Calculated properties

[harmonic transition-state theory on RPBE//rev-vdW-DF2] elementary reaction W(CH3)6* → W(CH2)(CH3)5* + H* on Si-terminated WSi2(112) (tetragonal phase) at a preadsorbed Si coverage of 14.5 nm⁻², 1.24 nm² cell (remark: the search may have missed a lower arrangement of the layer; a lower path, on which other bonds change too, may exist; the barrier may be too low, as DFT didn't follow the whole path; may be too fast, as any rise to the separated fragments isn't counted): common logarithm of the reaction probability per molecule striking the surface from the gas at 300 °C = -23.4
[PBE0-D3(BJ)/SMD//B3LYP-D4] aqueous oxidation of the Si-H bond of Si(SiH3)(CH3)(OH)-H (a cluster model of silicon with carbon) by peracetic acid, 3 further explicit waters, etchant at 1 mol/L, multistep oxidation (remark: this method missed its lab check): relative free energy ΔG of the adduct IM1 at 25 °C (separated reactants taken as zero) = 82.1 kJ/mol, relative Gibbs energy of the adduct INT2 (25 °C, separated reactants as zero) = 46.5 kJ/mol, Gibbs energy of the third transition state relative to the separated reactants (H-O forms, Si-H breaks, O-O breaks and H transfer, 25 °C) = 94.5 kJ/mol
[HSE06 + one-dimensional multiphonon theory] zinc-blende SiGe in F-43m, Zn on Si's site, an ordered alloy, net spin 1 μB at charge -1 and 0 μB at charge -2 (remark: from an extrapolated curve; other routes probably dominate; such values missed their lab check badly, and real capture can be far faster): direct non-radiative multiphonon capture cross-section for holes at room temperature, defect initially in charge state -2 = 5.9e-19 cm², direct non-radiative multiphonon capture cross-section for holes at 150 K, defect initially in charge state -2 = 3e-20 cm², direct non-radiative multiphonon capture cross-section for holes at 450 K, defect initially in charge state -2 = 5.3e-18 cm², direct multiphonon rate coefficient for hole capture at room temperature into the defect with initial charge q = -2 = 1e-11 cm³/s, apparent activation energy E_σ for hole capture at charge -2, from the cross-section near 300 K = 0.13 eV
[r2SCAN+rVV10] rocksalt MgO with 4 Sc_Mg and 2 V_Mg per 16 f.u., lowest arrangement found, stress-free, space group C2/m (remark: not checked against measurements): proportion of the valence band edge derived from oxygen states = 0.97, Sc weight at the conduction band minimum (CBM) = 0.86, O weight at the conduction band minimum (CBM) = 0.12
[r²SCAN] amorphous In-Ga oxide (In:Ga = 3:1), Ga atom (bonded to 4 O; 2.90 Å from the defect) at an O vacancy holding one H (charge +1; as H on metal; the missing O was bonded to 4 In; nearest metals In at 2.2 Å, In at 2.4 Å, In at 2.6 Å, In at 2.7 Å and Ga at 2.9 Å) (remark: such values missed their lab check; a learned potential made the glass): ⁷¹Ga quadrupolar coupling constant C_Q = 21.5 MHz, EFG asymmetry parameter η = 0.28
[LAK with a full core hole on r2SCAN geometries] amorphous In-Ga-Zn oxide (In:Ga:Zn = 4:2:3), O atom (neighbours Zn at 1.91 Å (which has 4 O), In at 2.11 Å (5 O), In at 2.14 Å (6 O), Zn at 2.26 Å (5 O)), defect-free, quenched sample 5, 1 eV broadening, energy scale calibrated to ZnO's measured peak (remark: such values missed their lab check; a learned potential made the glass): rising-edge energy at 0.25 Mb in the O K-edge absorption spectrum = 531.48 eV, O K-edge XAS centroid (528–548 eV) = 538.54 eV, X-ray absorption peak energy E_p (O K edge, 1st of 2 peaks) = 534.0 eV, energy of the 2nd of 2 peaks in the O K-edge XANES = 540.3 eV
[DD-r2SCAN] cubic gallium arsenide, Ga vacancy defect complexed with Te incorporated on the As sublattice, net spin 2 μB at charge 0 and 1 μB at charge -1 (remark: such values missed their lab check): accepting-mode phonon energy ħΩ for charge state 0, along the 0/-1 configuration coordinate = 10 meV, lattice relaxation energy in charge state -1, starting from the relaxed structure of charge state 0 = 0.17 eV, Huang–Rhys S of the final charge state -1 after a vertical transition at the geometry of charge state 0 = 12, accepting-mode phonon energy ħΩ for charge state -1, along the 0/-1 configuration coordinate = 13 meV, free-to-bound emission linewidth at 0 K (electron capture in charge state 0) = 0.12 eV
[r2SCAN+rVV10] a-Al3O3N, one Ne atom, at one cell's bottleneck, centred 1.84 Å from the nearest atom of the undisturbed glass, closest contact Ne to Al 2.04 Å, at the transition state (remark: a learned potential made the glass; bonds of the glass change; what the saddle joins is unconfirmed; the barrier is only a lower bound for its path): net Bader charge of the neon atom = -0.08 e, maximum displacement magnitude among the glass matrix atoms = 1.43 Å, strain energy of the glass network = 1.25 eV, strain energy remaining after removal of the gas = 0.69 eV
[HSE06 on r2SCAN geometries] amorphous 2:1:2 indium-gallium-zinc oxide, O atom (bonded to 2 In and 2 Zn; 2.92 Å from the defect) at interstitial H (charge +1; as a hydroxyl; nearest metals Zn at 2.4 Å, Zn at 2.5 Å, Zn at 2.5 Å, In at 2.6 Å and In at 3.0 Å) (remark: such values missed their lab check; a learned potential made the glass; includes a lasting rearrangement of the glass): electric quadrupole coupling constant C_Q of the O-17 nucleus = 2.07 MHz
[DD-PBE0 on HSE06 geometries] wurtzite GaN in P63mc, Sn on Ga's site next to a vacancy of Ga, charge 0, spin 1, about Cs symmetry, nucleus: Ga with 4 N at 1.93 to 1.95 Å, 1.93 Å from the atom with the most spin, mean of 2 alike (remark: the isotropic part lacks core polarization): isotropic hf interaction constant a of ⁶⁹Ga = -50.4 MHz, anisotropic part (A∥ − a_iso)/2 of the ⁶⁹Ga hyperfine interaction = 0.46 MHz
[r2SCAN+rVV10] SrZrO3 in the perovskite structure with 1 Ga and 1 F substituting for Zr and O, respectively, per 8 f.u., lowest arrangement found, stress-free, space group P1 (remark: not checked against measurements): mean Sr–X distance (X = bonded atom) = 2.675 Å, shortest bond distance involving strontium = 2.490 Å, effective coordination number (ECN) of strontium = 8, maximum strontium offset with respect to its site in the ideal structure = 0.21 Å, mean Zr–X distance (X = bonded atom) = 2.089 Å, shortest bond distance involving zirconium = 1.975 Å
[r2SCAN with semicore states] amorphous In-Zn-O with In:Zn = 1:2, In atom (bonded to 6 O at 2.12 to 2.33 Å), defect-free, quenched sample 7 (remark: such values missed their lab check, which had only other elements; a learned potential made the glass): quadrupole coupling constant C_Q of ¹¹⁵In = -157 MHz
[r²SCAN] amorphous 1:3:2 indium-gallium-zinc oxide, O atom (bonded to 1 Ga and 3 Zn; 2.83 Å from the defect) at an O vacancy holding one H (charge -1; as H on metal; the missing O was bonded to 2 Ga and 2 Zn; nearest metals Ga at 1.8 Å, Zn at 2.2 Å, Ga at 2.4 Å, Zn at 3.3 Å and Ga at 3.6 Å) (remark: such values missed their lab check; a learned potential made the glass; metals trap two of the electrons, and in HSE06 such forms are almost never as stable as charge +1): electric quadrupole coupling constant C_Q of the O-17 nucleus = 2.51 MHz, EFG asymmetry parameter η = 0.69
[r2SCAN on r2SCAN+rVV10 geometries] a-ZrO2, reaction Zr-O + H2S → Zr-SH + H-O of one molecule with one Zr-O bond, at one 2.23 Å bond picked for a low transition state, with the attacked Zr bonded to 6 O, and the leaving O to 4 Zr at angles of 96°, 100° and 121° to the bond (remark: the same calculation in r2SCAN+rVV10 missed its lab check on reaction energies; a learned potential made the glass; other bonds change too; the search is unsure in glasses with a metal; the attacked bond doesn't fully break): net reaction energy E_rxn (reference: molecule in vacuum and empty glass matrix, negative values favorable) = 0.82 eV
[optB86b-vdW on r2SCAN geometries] purple plague in Fm-3m, No. 225, Ta diffusing by the vacancy mechanism, on Al's site, paired with a vacancy of Al (remark: not checked against measurements): impurity–vacancy binding energy (positive if attractive) = 0.38 eV
[r2SCAN+rVV10] AlN(10-10) with full NH2 coverage of the surface Al sites and full H coverage of the surface N sites (one per site), reaction N-AlMe(OiPr)* + N2H4 → N-Al(OiPr)(NHNH2)* + CH4 (co-reactant's ligand exchange; following N-H* + AlMe2(OiPr) → N-AlMe(OiPr)* + CH4; the grafted Al is bonded to one N and one NH2 of the surface), 0.93 nm² cell (remark: not checked against measurements): ΔE_ads before reaction (negative if bound) = -0.58 eV, E_rxn (separated products vs. separated reactants) = -0.52 eV, reaction energy from separated reactants to separated products, best site found = -1.17 eV, reaction energy to the adsorbed product state, referenced to the separated reactants, before desorption = -0.76 eV, desorption energy of the gaseous product = 0.24 eV
[binary-encounter-Bethe (BEB) theory on Hartree-Fock orbitals with an ωB97M-V threshold] gaseous YHEt2, name: diethylhydridoyttrium (remark: not checked against measurements): 10 eV total electron ionisation (EI) cross-section = 0.635 Å², 12 eV total electron ionisation (EI) cross-section = 1.84 Å²
[ωB97M-V//r2SCAN+rVV10] amorphous HfF4, reaction Hf(OCH3)3* + F* + CH3OH(g) → Hf(OCH3)4* + HF(g) at a top Hf atom (originally bonded to 6 F), 1.39 nm² cell (remark: not checked against measurements; a state may be metastable; one site of one small amorphous model): energy change on ligand uptake = 0.47 eV
[harmonic transition-state theory on RPBE//rev-vdW-DF2] reaction Rh(CH2CHCHCH2)(Cp)* → Rh(CH2CHCCH2)(Cp)* + H* on Rh(211) precovered with 7.9 O per nm², 1.78 nm² cell (remark: the surface itself rearranges; the layer rearranges into a higher form than its reference, and a lower one may exist; may be too fast, as any rise to the separated fragments isn't counted): log10 of the reactive sticking probability at 300 °C, assuming no blocking by the layer = -16.8
[r2SCAN+rVV10] Ru(10-10) with 1.1×10¹⁴ O/cm² on its terrace, etch step *RuO2 + *O → RuO3(g) (the Ru is an adatom, and takes O from the terrace), 0.92 nm² cell (remark: its electronic state is in doubt; r2SCAN+rVV10's magnetism here may be an artefact; the saddle may be that of another motion): ZPE correction to E_a = -0.01 eV
[PBEsol on HSE06 geometries] hexagonal lanthanum oxide in P-3m1, No. 164, Zr incorporated on the La sublattice complexed with Y incorporated on the La sublattice, charge 0, spin 1/2, about Cs symmetry, nucleus: O with 1 Zr at 2.12 Å, 1 Y at 2.25 Å and 2 La at 2.43 Å, 2.12 Å from the atom with the most spin (remark: this charge is never the stable one): ¹⁷O isotropic hyperfine coupling constant = -1.33 MHz, ¹⁷O anisotropic hfi parameter (A∥ − a)/2 = -3.89 MHz, nuclear quadrupole coupling constant of ¹⁷O = -0.49 MHz, net spin within the atom's Voronoi cell = 0.057 electrons
[r2SCAN on r2SCAN+rVV10 geometries] a free-standing (111) film of 5 cation layers cut from polar orthorhombic (Pca21) HfO2, polar axis c, 1×2 cell, with 3 × (OH⁻ added on the positive face and H⁺ added on the negative face) per 90 Å² cell (remark: not checked against measurements; sensitive to the arrangement of H): vacuum level difference between the polar faces (positive minus negative) = 1.00 eV
[PBE0-D3(BJ)/SMD//B3LYP-D4] Si–O scission in SiF3–OAl(OH)3⁻ by HF2⁻ in aqueous solution (cluster model for Al-bearing silicate), 3 further explicit waters, etchant at 1 mol/L, associative path (remark: this method missed its lab check; continuum solvation is poor at so high a charge; includes the metal's uptake of water; the metal may hold too few waters; forms with a further bridge, which can be much lower, were left out): ΔG(INT3, adduct) vs. separated reactants at 25 °C = 11.6 kJ/mol, ΔG(isolated reactants → Si–O cleavage TS4) at 25 °C = 36.1 kJ/mol, Gibbs free energy change from the separated reactants to the product complex at 25 °C = -7.8 kJ/mol
[CCSD(T)//ωB97X-D3(BJ)] formation of HfI3 and SiCl3I from HfI4 and SiCl3 via gas-phase abstraction (remark: the same calculation in ωB97M-V missed its lab check on transition metals' reaction enthalpies; strong spin-orbit coupling is left out): heat of reaction ΔH at 298 K = 52.0 kJ/mol